First-principles data

Within DD-PBE0 on HSE06 geometries, N on O's site next to a vacancy of O in monoclinic HfO2 in P21/c (charge 0, spin 1/2, on the O site with 4 Hf at a mean 2.20 Å and the O site with 3 Hf at a mean 2.08 Å, about C1 symmetry, nucleus: Hf with 7 O at 2.05 to 2.25 Å, 3.37 Å from the atom with the most spin) (remark: hardly checked against measurements for such a metal; the orbital term is left out, and may be large; the isotropic part lacks core polarization) is found to have an A_iso(¹⁷⁷Hf) of 17.5 MHz and a ¹⁷⁷Hf anisotropic hyperfine parameter b (A∥ = a + 2b) of 0.44 MHz.